Calculated properties

Within r2SCAN+rVV10//rev-vdW-DF2, *SiH2CH3 → *SiHCH3 + *H on NbSi2(10-12) (Si-terminated) (remark: not checked against measurements) is found to have a reaction energy at infinite separation of the adsorbed species of -0.39 eV.
Within r2SCAN + Boltzmann transport with a constant mean free path, CrB-type YGe (Cmcm, orthorhombic) (relaxed using the r2SCAN functional, c the shortest axis and b the longest) (remark: this method missed its lab check; so anisotropic that a polycrystal's value can lie far from the mean) is found to have an apparent carrier conc. n_Hall at 295 K (from magnitude of avg. R_H) of 2.56 ×10²² cm⁻³ and a ratio of Hall mobility to mean free path (in nm) at 295 K of 1.33 cm²/(V s).
Within DD-PBE0 on HSE06 geometries, N replacing O paired with Al replacing Hf in monoclinic hafnium dioxide (P21/c, monoclinic) (charge +3, spin 1/2, on the O site with 3 Hf at a mean 2.08 Å, about C1 symmetry, nucleus: Hf with 7 O at 2.02 to 2.38 Å, 3.36 Å from the atom with the most spin) is found to have a spin-up minus spin-down electron count in the atom's Voronoi cell of 0.004 electrons.
Within r2SCAN+rVV10, H2O adsorbed on a full inhibitor layer of (dimethylamino)trimethylsilane (bound by SiMe3(NMe2) → SiC5H14N* + ½ H2; 2.0 per nm²) on bare W(110) (1.48 nm² cell) is found to have a nearest-neighbour distance from the molecule's O to surface H of 2.36 Å and a net Bader charge of the adsorbed molecule of -0.05 e.
Within HSE06 on r2SCAN geometries, an added Cu atom in a-SiCN:H (H content 39 at.%) (net charge +1, Fermi energy at midgap, cell average over ground-state sites) (remark: not checked against measurements; the glass is a bond-switching model; the glass settled further in some cells) is found to have a solution energy relative to an isolated Cu atom of -1.42 eV.
Within optB88-vdW//rev-vdW-DF2, the reaction Cu(C2H4)* → Cu* + C2H4* on Al-terminated θ-CuAl2(001) (remark: the same calculation in rev-vdW-DF2 missed its lab check) is found to have an intrinsic activation energy of the surface step, from the adsorbed reactant of 0.11 eV.
Within RPBE on rescaled r2SCAN geometries, a freestanding 0.46-nm-thick (110)-oriented thin film of TiSi2 (titanium disilicide) (Cmcm, orthorhombic) (atomic layers: 8, termination: Si on both faces, as-cut spacing to next Si layer: 0.40 Å) is found to have a N(E_F) of 0.751 states/(eV atom).
the gas-phase reaction SnH3(OtBu) → SnH3 + OtBu was studied in a collision-limit estimate on r2SCAN-D4//PBE0-D3(BJ) (remark: not checked against measurements), where its upper bound on log10(k∞/s⁻¹) at 200 °C equals -15.1, its upper bound on log10(k∞/s⁻¹) at 300 °C equals -9.3 and its upper bound on log10(k∞/s⁻¹) at 400 °C equals -5.2.
Within DFT-HSE06, interstitial Co in InAl7N8 (Cm) (an ordered alloy, with the pure elements as reservoirs) (remark: a lower state may be missing; a hybrid suits this metal reservoir poorly; not checked against measurements) is found to have a formation energy with the Fermi level at midgap of 3.37 eV, a favoured charge state with the Fermi energy at the middle of the band gap of 1 e, an energy of formation for net charge +3 with the electron chemical potential at the VBM of -0.81 eV, an energy of formation for net charge +2 with the electron chemical potential at the VBM of -0.36 eV, an energy of formation for net charge +1 with the electron chemical potential at the VBM of 1.10 eV and an energy of formation for net charge 0 with the electron chemical potential at the VBM of 5.03 eV.
Ti_Mo+V_Te defect complex in free-standing 2H-MoTe2 single layer was studied in r2SCAN+rVV10 (remark: a lower bound, as the guest's own compounds aren't counted; not checked against measurements), where its defect formation energy in the neutral charge state, Mo-rich limit, hcp Ti reference equals 1.31 eV and its defect formation energy in the neutral charge state, Te-rich limit, hcp Ti reference equals 0.98 eV.
The reaction [C4H10O2Si]H* + Hf(NMe2)4 → [C4H10O2Si]Hf(NMe2)3* + HNMe2 (Hf(NMe2)4 = tetrakis(dimethylamido)hafnium) at a full inhibitor layer of butyltrihydroxysilane (bound by Si(nBu)(OH)3 + H* → SiC4H11O2* + H2O; 2.8 per nm²) on amorphous SiO2 with 4.1 OH/nm² (surface cell area 1.45 nm², p = 10 Pa) was studied in transition-state theory on optB88-vdW//r2SCAN+rVV10 (remark: not checked against measurements; an upper limit; one patch of a glass that a learned potential made; the slab has a lower form; with estimated vibrations), where its Arrhenius activation energy for product desorption into the gas phase at 250 °C equals 0.62 eV, its common logarithm of k_des in s⁻¹ for the volatile product at 250 °C equals 10.8 and its log10 of the reactive sticking probability at 250 °C equals 0.0.
Within r2SCAN+rVV10, an isolated slab with 6 metal-atom layers built from bulk P42/nmc Hf0.5Zr0.5O2 in the (101) orientation (indexed on a 3.6 × 3.6 × 5.2 Å cell, Hf and Zr in alternate planes, bare, doped with 1 Ge for Hf per 45 Å² cell, dopants in the middle layers) (remark: not checked against measurements) is found to have an ECN_av(Ge) of 4.0, a mean distance from Ge to its bonded neighbours of 1.805 Å, an average Bader charge on the germanium atoms of 2.46 e and an average change in host bond vectors far from the dopant sites of 0.10 Å.